First-principles data

HSE06 gives O vacancy near the amorphous ZrO₂/amorphous Al₂O₃ interface (within a-ZrO₂, 3.2 Å beyond interface 1, first shell of 3 Zr) (remark: one site in one model; a metastable level; the glass itself may hold the carrier; this method missed its lab check) a defect level (+1/0) above EV of a-ZrO₂ of 4.34 eV, a trap depth below the conduction band of amorphous ZrO₂, +1/0 transition of 0.72 eV, a defect level (+1/0) above EV of a-Al₂O₃ of 4.38 eV and a trap depth below the conduction band of amorphous Al₂O₃, +1/0 transition of 1.06 eV.